First-principles data

orthorhombic Y3GeSe2 in Immm by r2SCAN → shear modulus 51 GPa, Young's modulus (Y) 126 GPa